DFT results

r²SCAN gives Al2O3 with a Sn overlayer (remark: a learned potential made the glass) a separated-electrode WF of 4.192 eV and an unrelaxed W_sep of 0.472 J/m².
r²SCAN predicts that Mg on amorphous HfO2 (remark: a learned potential made the glass) has a separated-electrode WF of 3.576 eV.
r²SCAN gives HfO2 with a crystalline Ta3NbN4 overlayer, with 4.5 interfacial O atoms per nm² (remark: a learned potential made the glass) a separated-electrode WF of 6.127 eV.
r²SCAN predicts that Al2O3 with a largely disordered BaRu overlayer, with 2 interfacial O atoms per nm² (remark: a learned potential made the glass) has a separated-electrode WF of 2.482 eV and an unrelaxed W_sep of 2.396 J/m².
r²SCAN gives HfO2 with a crystalline Rh3Cd overlayer, with 4.5 interfacial O atoms per nm² (remark: a learned potential made the glass) a separated-electrode WF of 5.787 eV and an unrelaxed W_sep of 2.114 J/m².
r²SCAN predicts that crystalline AuMo on amorphous ZrO2 with 4.5 O/nm² between them (remark: a learned potential made the glass) has a separated-electrode WF of 5.835 eV and an unrelaxed W_sep of 2.300 J/m².
r²SCAN gives largely disordered HfNi on amorphous Al2O3 with 4.5 O/nm² between them (remark: a learned potential made the glass) a separated-electrode WF of 4.233 eV.
r²SCAN predicts that Al2O3 with a crystalline Nb3Ca overlayer, with 7 interfacial O atoms per nm² (remark: a learned potential made the glass) has a separated-electrode WF of 2.948 eV and an unrelaxed W_sep of 2.346 J/m².
r²SCAN gives largely disordered LuY on amorphous ZrO2 (remark: a learned potential made the glass) a separated-electrode WF of 3.074 eV and an unrelaxed W_sep of 5.202 J/m².
r²SCAN predicts that ZrO2 with a Ni3Co overlayer (remark: a learned potential made the glass) has a separated-electrode WF of 4.387 eV and an unrelaxed W_sep of 1.868 J/m².
r²SCAN predicts that HfO2 with a Hf3Sn overlayer (remark: a learned potential made the glass) has a separated-electrode WF of 3.635 eV and an unrelaxed W_sep of 3.055 J/m².
r²SCAN gives largely disordered LaTc on amorphous Al2O3 with 4.5 O/nm² between them (remark: a learned potential made the glass) a separated-electrode WF of 2.816 eV.
r²SCAN predicts that HfO2 with a V3Ru overlayer (remark: a learned potential made the glass) has a separated-electrode WF of 3.902 eV and an unrelaxed W_sep of 3.340 J/m².
r²SCAN gives HfO2 with a crystalline Hf3WN4 overlayer, with 7 interfacial O atoms per nm² (remark: a learned potential made the glass) a separated-electrode WF of 5.535 eV.
r²SCAN gives Al2O3 with a crystalline MoTc overlayer, with 2 interfacial O atoms per nm² (remark: a learned potential made the glass) a separated-electrode WF of 4.942 eV and an unrelaxed W_sep of 2.474 J/m².
r²SCAN gives ZrO2 with a crystalline Mo3Cu overlayer, with 4.5 interfacial O atoms per nm² (remark: a learned potential made the glass) a separated-electrode WF of 5.271 eV and an unrelaxed W_sep of 2.651 J/m².